formula  case  functional  remark  energy measured from the monoclinic (P21/c) bulk and a reservoir of free H2O at 0 K [meV per cation]
unsupported 6-cation-layer ZrO2 (001) slab cleaved from the centrosymmetric orthorhombic Pbcn phase  planes indexed using lattice constants 5.0, 5.6, 5.2 Å, after adsorption of 2 H2O on each face of the 28 Å² cell  LDA on r2SCAN+rVV10 geometries  not checked against measurements; the Pbcn crystal isn't quite a minimum; it may have no barrier to the lower form; only metastable  24.1
slab model of the monoclinic HfO2 (010) surface (P21/c, free-standing, 6 cation layers)  26 Å² surface cell, 4 H2O added to each of the top and bottom faces  HSE06 on r2SCAN+rVV10 geometries  not checked against measurements  -220.4
slab model of the monoclinic Hf0.5Zr0.5O2 (-111) surface (P21/c, free-standing, 2 cation layers)  4 H2O adsorbed on each side of the slab per 44 Å² cell, alternating Hf and Zr cation planes  r2SCAN on r2SCAN+rVV10 geometries  not checked against measurements  -286.9